First-principles data

r2SCAN meta-GGA run on ZrAuZn [P6_3/mmc] finished: density = 11.17 g/cm³, energy above competing phases = -11 meV/atom, cohesive energy = 4.04 eV/atom, states at Fermi level = 0.46 per eV per atom
r²SCAN+rVV10 run on Ag2WS4 (001) surface [I-42m], against: water finished: semilocal ionisation energy = 5.85 eV, semilocal electron affinity = 4.44 eV
r²SCAN+rVV10 run on BaBi4Te4 [P-3m1] finished: volume = 36.7 Å³/atom
r2SCAN meta-GGA run on Pd4S (102) surface [P-42_1c] finished: surface energy = 1.21 J/m2